Simulation summary

## orthorhombic AgInHfS4 (silver indium hafnium sulfide) in Imma, #74, neutral Ag-on-Hf antisite defect, 56-atom cell
r²SCAN results
net spin moment of the cell: 1 μB
largest spin moment on one atom: 0.188 μB

## cubic Bi4O12Si3 in I-43d, #220, Pd atom occupying a Si lattice site, 1 in 6
PBEsol+SOC results
net spin moment of the cell: 1.969 μB
largest spin moment on one atom: 0.736 μB
largest orbital moment on one atom, in size: 0.019 μB

## monoclinic HfO7Si2V in C2, #5, neutral missing O atom (site 2 of 4), 33-atom cell
AK13 results
net spin moment of the cell: 8.999 μB
largest spin moment on one atom: 2.772 μB

## hexagonal GaAl2C (gallium aluminum carbide) in P63/mmc, #194, (10-10) facet, 13.2 Å film
HSE06 results
calculated band gap: 0.00 eV

## trigonal Te(0001) in P3121, #152, 7.9 Å film
r²SCAN results
surface energy: 0.55 J/m²

## tetragonal MgSe4SiTl2 in I-42m, #121
HSEsol results
hole mass (harmonic mean over directions): 0.552 m_e

## Mo4Se7S in R3m
HSE06+D3 results
volume: 19.9 Å³ per atom

## cubic intermetallic NbIr3 in Pm-3m, #221, Re atom occupying a Nb lattice site, 1 in 8
HSE06 results
density of states within about 0.4 eV of the Fermi level: 0.325 states/eV per atom

## tetragonal ordered In0.5Al0.5Se(100) in I4/mcm, #140, 8.1 Å film
HSE06 results
calculated band gap: 0.00 eV

## VB2F8 in C2/m
r²SCAN+D3(BJ) results
largest spin moment on one atom: 2.453 μB

## hexagonal BaIrO3 (barium iridium oxide) in P63mc, #186, (10-10) facet, 19.8 Å film
HSEsol results
density of states within about 0.2 eV of the Fermi level: 0.305 states/eV per atom

## monoclinic intermetallic Os3Pd4 in C2/m, #12
HSE06 results
volume: 14.3 Å³ per atom

## monoclinic Ta2Nb2TiC5 (tantalum niobium titanium carbide) in C2/m, #12
r²SCAN results
lattice constant a: 5.453 Å
lattice constant b: 3.147 Å
lattice constant c: 12.96 Å
density: 9.889 g/cm³
mean distance to the nearest neighbour: 2.215 Å
mean distance from Ti to its 6 nearest neighbours: 2.199 Å

## ScSbTe in I4/mmm, Se substituting for Te, 1 in 10
HSE06 results
substitution energy: -0.43 eV

## monoclinic Ge10PbS2Se10Sn in Cm, #8
SCAN+rVV10 results
volume: 23.2 Å³ per atom

## triclinic HfSnPt2S8 (hafnium tin platinum sulfide) in P1, #1, neutral Cu interstitial defect, 24-atom cell, from the pure elements
r²SCAN+D3(BJ) results
defect formation energy: 0.41 eV

## trigonal SrNb2O6 (strontium niobium oxide) in P-31m, #162
LDA results
mean electron mass: 1.40 electron masses

## hexagonal Ba2SrCl6 (barium strontium chloride) in P-62m, #189, I atom occupying a Cl lattice site (12-fold site), 1 in 36
AM05 results
remark: doubtful: it includes the strain energy of another functional's geometry
substitution energy: 1.67 eV

## Ti3Cu3S8 in R-3m
PBEsol results
bulk modulus: 101 GPa

## monoclinic LiFeAl2O6 (lithium iron aluminum oxide) in C2/m, #12
HSE06 results
remark: not the ground state
largest spin moment on one atom: 2.849 μB

## Pt4PdNi5 in P4/mmm, (110) surface, 7.6 Å film
HSE06 results
remark: doubtful: the run may have ended in a false, metastable or unconverged electronic or spin state
density of states within about 0.2 eV of the Fermi level: 0.298 states/eV per atom
spin polarisation near the Fermi level: -42.51 %
largest spin moment on one atom: 1.439 μB

## cubic RbKNaSb (rubidium potassium sodium antimonide) in F-43m, #216, (110) facet, 11.5 Å film
MS2 results
remark: doubtful: it includes the strain energy of another functional's geometry
surface energy: 0.28 J/m²

## SrCa2Pd2 in P4/mbm, Ni substituting for Pd, 1 in 12
PET-OMat-S (machine-learned potential) results
substitution energy: 1.41 eV

## tetragonal intermetallic Sr8ZnBi5 in I-4, #82, neutral Bi interstitial, 28-atom cell
r²SCAN results
remark: doubtful: a label or description may not fit the structure that was computed
largest shift of a host atom: 2.995 Å

## Ti2W2CoPt3Si8 in C2/m
EV93 results
calculated band gap: 0.00 eV

## trigonal intermetallic YbMgSn in P31m, #157, Ga atom occupying a Sn lattice site (next to 3 Mg and 6 Yb), 1 in 9
r²SCAN results
remark: doubtful
lattice constant a: 7.562 Å
lattice constant c: 4.632 Å
mean distance from the doped site to its 9 nearest neighbours: 3.045 Å

## BaLaNO in R3m, (11-20) surface, 7.5 Å film
r²SCAN results
electron affinity: 0.94 eV

## orthorhombic MgVO3 (magnesium vanadium oxide) in Cmcm, #63
SevenNet-0 (machine-learned potential) results
bulk modulus: 100 GPa

## orthorhombic CGe5Si2 in Cmm2, #35
rMS-RPBEl results
remark: doubtful
density of states within about 0.4 eV of the Fermi level: 0.075 states/eV per atom

## Tl2PdClBr3 in Amm2, (010) surface, 20.2 Å film
HSE06 results
electron affinity: 3.61 eV

## Gd2Au2Sn in P4/mbm, (100) surface, 3.9 Å film
WC results
net moment: 2.86 μB per atom

## cubic HK3Te in Pm-3m, #221, neutral H interstitial, 40-atom cell
HSE06 results
calculated widest gap near the Fermi level: 2.071 eV
calculated gap between filled and empty levels: 0.000 eV